Calculated properties

Formula  System  Theory  Remark  s-projected atomic spin population (PAW sphere) [electrons]  on-site p spin magnetisation within the PAW radius [electrons]  n_d↑ − n_d↓ in the atom's PAW sphere [electrons]
InGaZnO4 (amorphous, low density, 4.75 g/cm³)  Zn atom (neighbours O at 1.88, 1.91 and 1.95 Å; nearest metal Ga at 2.97 Å; 4.56 Å from the defect) at an O vacancy (charge +1; the missing O was bonded to 1 In, 2 Ga and 1 Zn; nearest metals Ga at 1.9 Å, Ga at 2.1 Å, In at 2.3 Å, Zn at 2.5 Å and Ga at 2.9 Å)  HSE06 on r2SCAN geometries  a learned potential made the glass; this form is never the stable one in HSE06  0.006  0.004  0.001